Calculated properties

Crystal; Case; Functional; Remark; Stable charge across the gap of Si [e]
Ti on Si's site near the interface of SiO2 on Si(001) (model 3); distance to interface 2 = 1.6 Å, in a-SiO2, O coordination number 4; TASK; "one site in one model; shallow levels aren't counted"; 0.00